Calculated properties

fcc ruthenium was studied in DFT (r2SCAN), where its mean Ru–neighbor distance (12 nearest neighbors) equals 2.680 Å.